When Sr2Au4Zn3Ge (P-4m2) is calculated with r²SCAN, the 450 nm reflectance is 71 %, the 550 nm reflectance is 71 %, the 633 nm reflectance is 73 % and the 650 nm reflectance is 72 %.

When GaIrMnTa (F4̄3m, No. 216) is calculated with r²SCAN, the electron effective mass for density of states calculations is 0.73 mₑ, the conduction-band effective DOS at 300 K is 1.6e+19 cm^-3, the energy separation between the two lowest conduction bands is 0.35 eV, the hole effective mass is 0.46 mₑ, the hole DOS effective mass is 0.87 mₑ and the effective density of states for holes at T = 300 K is 2.1e+19 cm^-3.

When LaCoNi (Imma) is calculated with r²SCAN, the NN Co–Co separation is 2.43 Å, the minimum Co–Ni interatomic distance is 2.62 Å and the minimum La–Ni interatomic distance is 2.91 Å.

When BiS₄Sc₈ (I4/m, No. 87) is calculated with r²SCAN, the stiffness coefficient c16 is 15.7 GPa.